First-principles data

Q: What does PET-OMAD-S (machine-learned potential) give for In2PBi (I-42d) (on the lattice of In2AsBi) (remark: without LO-TO splitting)?
A: The highest zone-center phonon frequency is 274 cm-1.

Q: What does MVS give for BaAgSn (P-6m2)?
A: The density of states within about 0.2 eV of the Fermi level is 0.459 states/eV per atom and the mean Fermi velocity is 5.266 10⁵ m/s.

Task: estimate the PET-OMat-S (machine-learned potential) result for orthorhombic AlB$_3$P$_2$Sb$_2$ (Cmm2) (remark: without LO-TO splitting).
Answer: highest zone-center phonon frequency 614 cm-1

Task: estimate the r²SCAN+rVV10 result for orthorhombic Ca$_3$Ni$_2$O$_5$ (Immm).
Answer: formation energy -2.40 eV/atom

Task: estimate the PET-OMat-S (machine-learned potential) result for chalcopyrite copper aluminum diselenide (+0.75% uniaxial strain along [110]) (remark: without LO-TO splitting).
Answer: highest zone-center phonon frequency 348 cm-1

Q: What does DFT-HSE06 give for SiGe3 (R3m) (-1.5% biaxial strain in the (0001) plane)?
A: The computed band gap is 0.94 eV.

Task: estimate the rVV10 result for trigonal Ti$_2$SnSSe$_5$ (P3m1).
Answer: bulk modulus 36 GPa

Q: What does PET-OMat-S (machine-learned potential) give for rhombohedral Al$_3$GaSb$_3$P (R3m)?
A: The formation energy is -0.21 eV/atom.